Q: What does HSE06-D3(BJ)//r²SCAN+rVV10 give for RuO4 adsorbed on a full inhibitor layer of 1,2,4-triazole (bound by triazole + NH2* → C2H2N3* + NH3; 3.4 per nm²) on amorphous Si3N4, surface groups: 4.3 NH2/nm² + 4.3 NH/nm² (1.16 nm² cell) (remark: not checked against measurements; one patch of a glass that a learned potential made; the slab has a lower form)?
A: The non-dissociative adsorption energy (negative if bound) is -0.64 eV.